First-principles data

ωB97X-D3(BJ) gives the gas-phase protolysis IrF6 + CH3C(O)OH → Ir(CH3C(O)O)F5 + HF a length of the first reactant's iridium–fluorine bond undergoing reaction of 1.83 Å, an Ir-F Mayer BO (reacting bond, reactant 1) of 0.96, an atomic charge of Ir in the first reactant from Hirshfeld population analysis of 0.87 e, a H–O interatomic distance for the bond undergoing reaction in the second reactant of 0.97 Å and a MBO of the reacting H–O bond in reactant 2 of 0.95.